At the r2SCAN level, a (001) slab of Mg₇In (I4/mmm, No. 139) (2 Mg termination above 2 Mg and MgIn) shows a vacuum work function of 3.79 eV.
According to HSE06, a chemically disordered alloy of Cu₀.₃₆₇Ag₀.₆₃₃GaO₂ (R3̄m, No. 166) has a calculated band gap E_g of 2.08 eV.
At the r2SCAN level, the V(Se)× defect in wurtz-stannite Cu₂HgSiSe₄ (2a position, fractional coordinates 0, 0.65, 0.41, selenium-rich environment) (remark: ends as Hg on Se's site beside a vacancy of Hg) shows a defect formation energy of 1.83 eV.
At the r2SCAN with HSE06 band edges level, interstitial H in Er2Ge2O7 (P41212) (in the growth that favours it most) shows an E_f(q = +1, E_F = E_VBM) of -2.44 eV and an E_f(q = -1, E_F = E_VBM) of 6.05 eV.
At the r2SCAN level, a (111) slab of GdMg₂ (Fd3̄m, No. 227) (half a layer of Gd termination above Mg) shows a vacuum work function of 3.33 eV.
At the r2SCAN level, the (11-1) surface of Ba2SrTeO6 (C2/m) (ending in O over SrTeO2, from the bulk band edges) shows an ionization potential of 5.24 eV.
At the r2SCAN level, the (001) surface of Cu(IO3)2 (P21) (ending in I over O and O) shows a mean in-plane tensile surface stress of 1.0 N/m.
According to r2SCAN with HSE06 band edges, Mg on Sc's site in Li2ScIO6 (R3) (in equilibrium with the phases into which the crystal would decompose) (remark: further charges may be stable) has an E_f(q = +1, E_F = E_VBM) of 1.32 eV, an E_f(q = 0, E_F = E_VBM) of 1.20 eV and an E_f(q = -1, E_F = E_VBM) of 2.56 eV.
According to r2SCAN, the (010) surface of K2Na2IrO4 (P21/c) (ending in 2 O over 2 Na) has an on-site magnetic moment μ of the outermost Ir atoms of 1.12 μB.
According to r2SCAN, the (10-10) surface of Ba3Bi2TeO9 (P-3c1) (ending in O over BaBi, from the bulk band edges) has an ionization potential of 4.30 eV.
At the r2SCAN with HSE06 band edges level, the N(O) defect in LiNbO3-type lithium tantalate shows a spectral width of the emission at T = 300 K (e⁻ capture, initial q = 0) of 0.74 eV.
At the CCSD(T) embedded in RPA+ level, vacancy-assisted diffusion of substitutional Cl on O sites in corundum alumina (q=+3) (remark: this method missed its lab check) shows an E_m (3D) of 2.31 eV.
At the r2SCAN with HSE06 band edges level, the V(Ge) defect in SrGa₂Ge₂O₈ (P2₁/c, No. 14) (atomic position 4e: 0.44, 0.7, 0.06) (remark: further charges may be stable) shows a no. of unpaired electrons for defect charge +3 of 1, a no. of unpaired electrons for defect charge +2 of 0.00, a no. of unpaired electrons for defect charge +1 of 1, a no. of unpaired electrons for defect charge 0 of 0.00, a no. of unpaired electrons for defect charge -2 of 0.00 and a no. of unpaired electrons for defect charge -4 of 0.00.
At the r2SCAN with HSE06 band edges level, C on O's site in Li2HfO3 (C2/c) (site 8f at 0.23 0.42 0.51, in the growth that favours it most) (remark: further charges may be stable) shows an E_f(q = +4, E_F = E_VBM) of -6.60 eV, an E_f(q = +3, E_F = E_VBM) of -3.77 eV, an E_f(q = +2, E_F = E_VBM) of -1.14 eV, an E_f(q = +1, E_F = E_VBM) of 2.28 eV, an E_f(q = 0, E_F = E_VBM) of 4.38 eV and an E_f(q = -1, E_F = E_VBM) of 7.73 eV.
At the r2SCAN with HSE06 band edges level, interstitial H in SrZn2As2 (P-3m1) shows a (+1/-1) CTL above the VBM of 0.41 eV and a (+1/-1) CTL below the CBM of 0.73 eV.
At the r2SCAN level, a (510) slab of Cu₆Sn₅ (C2/c, No. 15) (CuSn₃ termination above 2 Sn) shows a γ_surf of 0.89 J m-2.
At the r2SCAN with HSE06 band edges level, the Hfᵢ defect in antipolar orthorhombic hafnium oxide (under the most favorable growth conditions for the defect) (remark: further charges may be stable) shows an E_f(q = +5, E_F = E_VBM) of -9.66 eV, an E_f(q = +4, E_F = E_VBM) of -9.27 eV, an E_f(q = +3, E_F = E_VBM) of -5.64 eV, an E_f(q = +2, E_F = E_VBM) of -1.52 eV, an E_f(q = +1, E_F = E_VBM) of 2.45 eV and an E_f(q = 0, E_F = E_VBM) of 6.82 eV.
At the r2SCAN+rVV10 level, a (001) slab of CsGdSiS₄ (P2₁2₁2₁, No. 19) (Cs termination above S) shows a mean in-plane tensile surface stress of 0.1 N/m.
According to r2SCAN with HSE06 band edges, the Oᵢ defect in MgCd₃O₄ (P4̄3m, No. 215) has a no. of unpaired electrons for defect charge +1 of 1 and a no. of unpaired electrons for defect charge 0 of 0.00.
At the r2SCAN+rVV10 level, a (112̄0) slab of Rb₃Sc₂Cl₉ (R3̄c, No. 167) (Rb₂Cl₂ termination above RbCl) shows a γ_surf of 0.20 J m-2.
According to r2SCAN+rVV10 with HSE06 band edges, the Pr(Sn) defect in tin(II) monofluorophosphate (SnPO₃F) (P2₁/c, No. 14) has a zero-phonon line (ZPL) for hole capture at q = 0 of 3.10 eV, a reorganization energy for hole capture by the q = 0 defect of 1.31 eV, an average phonon energy for hole capture in charge state 0 of 44 meV, a lower bound on the Huang–Rhys factor S for hole capture in charge state 0 of 29.6, a classical activation energy for non-radiative capture of a hole by the defect with charge 0 of 0.61 eV and a luminescence peak if a centre of charge 0 captures a hole radiatively of 1.79 eV.
According to r2SCAN with HSE06 band edges, the Li(Zn) defect in stannite CuZn₂InS₄ (remark: further charges may be stable) has a (0/-1) CTL above the VBM of 0.40 eV and a (0/-1) CTL below the CBM of 1.65 eV.
According to r2SCAN with HSE06 band edges, the Li(Sr) defect in aragonite-type strontium carbonate (remark: further charges may be stable) has a no. of unpaired electrons for defect charge 0 of 1 and a no. of unpaired electrons for defect charge -1 of 0.00.
According to r2SCAN+rVV10, the (10-1) surface of Nb2Se9 (P-1) (ending in Se over Se and Se) has an outward relaxation of surface Se atoms relative to the slab center of 0.01 Å.
At the r2SCAN level, α-PbO2-type magnesium fluoride shows a formation energy relative to the convex hull of 7 meV/atom, an E_coh of 4.98 eV/atom and a crystallographic density D_x of 3.22 g/cm3. Measurements on MgF2 (P42/mnm) find a cohesive energy of 4.91 eV per atom (heats of formation). Measurements on MgF2 (sellaite, rutile type, P42/mnm) find a density of 3.177 g/cm³ (291 K, X-ray diffraction).
According to r2SCAN, the V(Ga)× defect in zinc gallate spinel (gallium chemical potential at its upper limit) has a defect formation energy of 9.93 eV.
According to r2SCAN+rVV10 with HSE06 band edges, the Li(Mg) defect in Mg₂Cd₃Se₅ (I4̄m2, No. 119) (remark: further charges may be stable) has a no. of unpaired electrons for defect charge 0 of 1 and a no. of unpaired electrons for defect charge -1 of 0.00.
According to r2SCAN, Pt and Zr on each other's sites in ZrPt (Cmcm) (charge: 0) has an antisite pair formation energy (nearby sites) of 4.33 eV.
According to r2SCAN with HSE06 band edges, La on Ca's site in Ca2Sn (Pnma) (site 4c at 0.02 0.25 0.18) (remark: further charges may be stable) has a no. of unpaired electrons for defect charge +1 of 0.00 and a no. of unpaired electrons for defect charge 0 of 1.
According to r2SCAN, an isolated Ta solute atom in NaCl-type erbium phosphide (remark: it replaces Er; with a chemical potential of -3.72 eV for the replaced atom) has a solution energy relative to the elemental solute of -1.02 eV.
At the HSE06 level, the (Sn(In)–V(In)) defect complex in CuAu-I ordered InGaAs₂ (chemically ordered alloy) (remark: Sn_In–v_In can rearrange into a lower defect) shows a μ_spin(q = 0) of 2 μB, a μ_spin(q = -1) of 1 μB and a μ_spin(q = -2) of 0 μB.
At the r2SCAN level, the V(Ge)× defect in orthorhombic inverse perovskite Ca₃GeO (Pnma, No. 62) (germanium chemical potential at its upper limit) shows a defect formation energy of 3.81 eV.